First-principles data

Tl2PbMgBr6 (space group P21/c) was studied in r2SCAN+rVV10, where its absolute value of the nuclear quadrupole coupling constant of magnesium equals 0.701 MHz and its position of the highest-frequency peak in the magnesium NQR spectrum equals 0.191 MHz.
MgCrSi2O6 (space group P21/c) was studied in r2SCAN+U, where its absolute value of the nuclear quadrupole coupling constant of chromium equals 24.4 MHz and its position of the highest-frequency peak in the chromium NQR spectrum equals 12.2 MHz.
Within r2SCAN, TiIrCuZn (space group I-4m2) is found to have an absolute value of the nuclear quadrupole coupling constant of copper of 2.23 MHz, a position of the highest-frequency peak in the copper NQR spectrum of 1.11 MHz, a main component Vzz of the EFG tensor at Zn of 0.55 ×10²¹ V/m², an asymmetry parameter of the electric field gradient at Zn of 0.00, an absolute value of the nuclear quadrupole coupling constant of zinc of 1.61 MHz and a position of the highest-frequency peak in the zinc NQR spectrum of 0.483 MHz.
Ca2Ru2Ge2C (space group C2/m) was studied in r2SCAN, where its absolute value of the nuclear quadrupole coupling constant of ruthenium equals 23.9 MHz, its position of the highest-frequency peak in the ruthenium NQR spectrum equals 6.80 MHz, its main component Vzz of the EFG tensor at Ge equals 10.1 ×10²¹ V/m², its asymmetry parameter of the electric field gradient at Ge equals 0.63, its absolute value of the nuclear quadrupole coupling constant of germanium equals 47.9 MHz and its position of the highest-frequency peak in the germanium NQR spectrum equals 7.72 MHz.
LiRuBr6 (space group C2/m) was studied in r2SCAN+rVV10, where its absolute value of the nuclear quadrupole coupling constant of ruthenium equals 31.7 MHz and its position of the highest-frequency peak in the ruthenium NQR spectrum equals 9.01 MHz.
CsZnScTe3 (space group Cmcm) was studied in r2SCAN+rVV10, where its absolute value of the nuclear quadrupole coupling constant of zinc equals 6.01 MHz, its position of the highest-frequency peak in the zinc NQR spectrum equals 1.66 MHz, its main component Vzz of the EFG tensor at Sc equals 1.85 ×10²¹ V/m², its asymmetry parameter of the electric field gradient at Sc equals 0.26, its absolute value of the nuclear quadrupole coupling constant of scandium equals 9.85 MHz and its position of the highest-frequency peak in the scandium NQR spectrum equals 2.10 MHz.
La8CuGa2 (space group C2/m) was studied in r2SCAN, where its absolute value of the nuclear quadrupole coupling constant of gallium equals 10.8 MHz and its position of the highest-frequency peak in the gallium NQR spectrum equals 5.88 MHz.
Within r2SCAN+rVV10, BaSr2Pd (space group Cmcm) is found to have an absolute value of the nuclear quadrupole coupling constant of strontium of 17.3 MHz, a position of the highest-frequency peak in the strontium NQR spectrum of 2.85 MHz, a main component Vzz of the EFG tensor at Pd of -7.45 ×10²¹ V/m², an asymmetry parameter of the electric field gradient at Pd of 0.66, an absolute value of the nuclear quadrupole coupling constant of palladium of 119 MHz and a position of the highest-frequency peak in the palladium NQR spectrum of 33.3 MHz.